Computed values

Crystal; Symmetry; Method; States at the Fermi level [per eV per atom]
La₆N₅S; #12; DFT-r2SCAN; 0.18
ordered In₀.₂Ga₀.₆Al₀.₂; #12; DFT-r2SCAN; 0.35
Pd₅Ni₇; #12; DFT-r2SCAN; 0.92
In₃AuBa₃Ge₂; #189; DFT-r2SCAN; 0.34
Ir₂Co₈Fe; #12; DFT-r2SCAN; 0.75
RuMg₂La₄Sr₂O₁₂; #129; DFT-r2SCAN; 0.067
AlRhNiY₂; #44; DFT-r2SCAN; 0.76
Hf₄Sc₃N₈; #12; DFT-r2SCAN; 0.11
PtIr₃Sr₂Sb₄; #115; DFT-r2SCAN; 0.46
Zn₄WTa; #216; DFT-r2SCAN; 0.33
Ni₂LaBaSb₂; #164; r2SCAN+rVV10; 0.38
AgLa₄N₂; #63; DFT-r2SCAN; 0.65